Simulation summary

PBEsol (partly with r2SCAN force constants) + T-matrix and Boltzmann transport run on wurtzite AlN (space group P6₃mc, #186), Crᵢ defect, defect conc. 1E20/cm3, q = +3, 3 unpaired e⁻, directional avg., excl. free-carrier scattering (remark: the same calculation in r2SCAN missed its lab check on dopants that give free carriers; the defect's scattering is probably a little low; leaves out scattering by the defect's spin or reorientation) finished: phonon thermal conductivity degradation (T = 300 K) = 60 %, increase in inverse thermal conductivity at room temperature = 4.8 m K/kW
r2SCAN + T-matrix and Boltzmann transport run on cubic InAs (space group F4̄3m, #216), vanadium substituting for indium, neutral defect with 2 unpaired electrons, concentration 1 × 10²⁰ cm⁻³ (remark: this method missed its lab check; leaves out scattering by the defect's spin or reorientation; the host's gap nearly or wholly closes in this functional) finished: phonon thermal conductivity degradation (T = 300 K) = 25 %, increase in inverse thermal conductivity at room temperature = 14 m K/kW
PBEsol (partly with r2SCAN force constants) + T-matrix and Boltzmann transport run on rutile SnO2 (space group P42/mnm), Fe on Sn's site, charge -1, 5 unpaired electrons, no free-carrier scattering, 1e20 defects/cm³, averaged over directions (remark: the same calculation in r2SCAN missed its lab check on dopants that give free carriers; the defect's scattering is probably a little low; leaves out scattering by the defect's spin or reorientation) finished: phonon thermal conductivity degradation (T = 300 K) = 7.9 %, increase in inverse thermal conductivity at room temperature = 2.2 m K/kW
PBEsol (partly with r2SCAN force constants) + T-matrix and Boltzmann transport run on zinc blende GaSb (space group F4̄3m, #216), H_Sb defect, charge state 0, off-center H resembling a vacancy-interstitial pair, defect density 1e20 cm⁻³ (remark: the same calculation in r2SCAN missed its lab check; from a small supercell, whose images affect the defect strongly; the host's gap nearly or wholly closes in this functional; rough, as an atom is too loosely held to be harmonic) finished: phonon thermal conductivity degradation (T = 300 K) = 77 %, increase in inverse thermal conductivity at room temperature = 110 m K/kW
r2SCAN + T-matrix and Boltzmann transport run on 3C-SiC (space group F4̄3m, #216), vanadium substituting for carbon, q = +1, spin moment 2 μB, V relaxed off-site into an interstitial-vacancy-like configuration, defect density 1e20 cm⁻³, without phonon-carrier scattering (remark: this method missed its lab check on dopants that give free carriers; the defect's scattering is probably a little low; leaves out scattering by the defect's spin or reorientation; may not be converged in the phonon mesh) finished: phonon thermal conductivity degradation (T = 300 K) = 67 %, increase in inverse thermal conductivity at room temperature = 4.0 m K/kW
HSE06 (partly with r2SCAN force constants) + T-matrix and Boltzmann transport run on MgO (space group Fm-3m), Pb on Mg's site, charge +2, no free-carrier scattering, 1e20 defects/cm³ (remark: the same calculation in r2SCAN missed its lab check on dopants that give free carriers; the defect's scattering is probably a little low) finished: phonon thermal conductivity degradation (T = 300 K) = 37 %, increase in inverse thermal conductivity at room temperature = 11 m K/kW
r2SCAN + T-matrix and Boltzmann transport run on bixbyite In₂O₃, Niᵢ defect, charge state +2, 2 unpaired electrons, free-carrier scattering neglected, defect concentration 1 × 10²⁰ cm⁻³ (remark: this method missed its lab check on dopants that give free carriers; the defect's scattering is probably a little low; leaves out scattering by the defect's spin or reorientation) finished: phonon thermal conductivity degradation (T = 300 K) = 15 %, increase in inverse thermal conductivity at room temperature = 13 m K/kW
r2SCAN + T-matrix and Boltzmann transport run on zinc blende GeSi, Sr_Si defect, host modeled as ordered, neutral charge state, relaxed off-site geometry similar to Sr_i + neighboring vacancy, 1E20 defects/cc (remark: this method missed its lab check; rough, as its electronic state depends on the k-points; the real, disordered material conducts heat much less well; rough, as an atom is too loosely held to be harmonic; sensitive to a small gap between the defect's levels) finished: phonon thermal conductivity degradation (T = 300 K) = 79 %, increase in inverse thermal conductivity at room temperature = 30 m K/kW
PBEsol (partly with r2SCAN force constants) + T-matrix and Boltzmann transport run on ZnInGaO₄ (space group R3m, #160), Nb_Ga defect, ordered host, defect charge +2, defect density 1E20/cm³, carrier scattering of phonons omitted, direction-averaged (remark: the same calculation in r2SCAN missed its lab check on dopants that give free carriers; the defect's scattering is probably a little low; the real, disordered material conducts heat much less well; probably a little high, from the phonon mesh) finished: phonon thermal conductivity degradation (T = 300 K) = 10 %